DFT results

Calculations on strontium on the hafnium site (Sr_Hf) in o-hafnium oxide (#29) (charge -1, spin 1/2, about C1 symmetry, nucleus: Hf with 7 O at 2.04 to 2.25 Å, 3.11 Å from the atom with the most spin) with DFT-HSE06 (remark: this charge is never the stable one; the electron may be partly the host's own; the isotropic part lacks core polarization) yield a principal ¹⁷⁷Hf hyperfine value (smallest in size) of -5.75 MHz, a principal ¹⁷⁷Hf hyperfine value (middle in size) of -5.84 MHz and a principal ¹⁷⁷Hf hyperfine value (largest in size) of -6.58 MHz.